## Ca2PdPt2 (space group Immm)
r2SCAN meta-GGA results
magnetic moment per atom: 0.00 μ_B/atom

## monoclinic Ti2K6O7 (space group P2_1/c)
HSE06 hybrid DFT results
magnetic moment per atom: 0.00 μ_B/atom

## cubic Fe6Mo6C (space group Fd-3m)
r2SCAN meta-GGA results
magnetic moment per atom: 1.06 μ_B/atom

## triclinic V7Li4O12 (space group P-1)
r2SCAN+U results
magnetic moment per atom: 0.04 μ_B/atom

## triclinic W2Ca2SrBa3O12 (space group P1)
r2SCAN+rVV10 results
magnetic moment per atom: 0.00 μ_B/atom

## orthorhombic ScCuKTe3 (space group Cmcm)
r2SCAN meta-GGA results
magnetic moment per atom: 0.00 μ_B/atom

## orthorhombic LaS3 (space group Cmcm)
rev-vdW-DF2 results
magnetic moment per atom: 0.00 μ_B/atom

## Li2MgGeS4 (space group I-4)
r2SCAN meta-GGA results
magnetic moment per atom: 0.00 μ_B/atom

## trigonal Ir2YO6 (space group P-31m)
r2SCAN meta-GGA results
magnetic moment per atom: 0.00 μ_B/atom

## FeB-type hafnium monosilicide
r2SCAN meta-GGA results
magnetic moment per atom: 0.00 μ_B/atom

## Nd2Zn15Ge2 (space group R-3m)
r2SCAN meta-GGA results
remark: 4f moments left out
magnetic moment per atom: 0.00 μ_B/atom

## monoclinic V2Pt4O9 (space group C2/c)
r2SCAN+U results
magnetic moment per atom: 0.00 μ_B/atom

## rhombohedral AlSiS (space group R-3m)
r2SCAN+rVV10 results
magnetic moment per atom: 0.00 μ_B/atom

## tetragonal ZnPt5P (space group P4/mmm)
r2SCAN meta-GGA results
magnetic moment per atom: 0.00 μ_B/atom

## orthorhombic InAsS3 (space group Cmc2_1)
HSE06+D3 results
magnetic moment per atom: 0.00 μ_B/atom

## LiIn (space group Fd-3m)
r2SCAN meta-GGA results
magnetic moment per atom: 0.00 μ_B/atom